DFT results

Compound, Theory, Density [g/cm³], Energy above competing phases [meV/atom], Cohesive energy [eV/atom], States at Fermi level [per eV per atom]
CaCu5-type Ni5Th, r2SCAN, 10.60, -55, 5.23, 0.78